DFT results

HSE06 predicts that B2CO [I-42d] (at 5 GPa) has a calculated direct band gap of 4.989 eV.
PBEsol predicts that MoNi4ReTi6 [I4/mmm] has a volume of 13.8 Å³ per atom.
rSCAN gives BrH2I3Tl2 [Fmm2] (remark: doubtful: it includes the strain energy of another functional's geometry) a ΔHf of -0.55 eV atom⁻¹.
PET-MAD-S 1.6+D3(BJ) (machine-learned potential) gives ordered CrS1.5Se0.5 [P3m1] a minimum optical phonon frequency ω_min at the Γ point (imaginary modes negative) of 28.99 cm⁻¹.
MACE-MPA-0+D3(BJ) (machine-learned potential) gives S2Se4Sn2Ti [P-3m1] (+3% biaxial strain in the (0001) plane, other dimensions held) a minimum optical phonon frequency ω_min at the Γ point (imaginary modes negative) of -44.88 cm⁻¹.
optB88-vdW predicts that HfV2N [P4/nmm] (on the lattice of HfTa2N) has a total magnetic moment per atom of 0.22 μB per atom.
LDA gives Cd2Hg2ZnSe5 [R3m] (+2.4% biaxial strain in the (10-10) plane) a volume of 27.2 Å³ per atom.
PET-MAD-S 1.6 (machine-learned potential) gives Pb2Si [P3m1] a Voigt–Reuss–Hill shear modulus of 15.51 GPa, a Young's modulus (Voigt–Reuss–Hill average) of 41.31 GPa, a c11 of 64.07 GPa, a c12 of 29.56 GPa, a c13 of 28.62 GPa and a c33 of 67.21 GPa.